[DFT (PBE)] Mg2LiNi3In2 (space group P-4m2): calculated bandgap = 0.00 eV
[DFT (PBEsol)] rhombohedral BiFeO3, at 7.5 gigapascals (remark: without LO-TO splitting): highest optical phonon frequency at Γ = 597 1/cm [experiment: BiFeO3 (R3c) at ambient pressure: highest zone-centre phonon 598.84 cm⁻¹ (E mode, highest Raman-active mode)]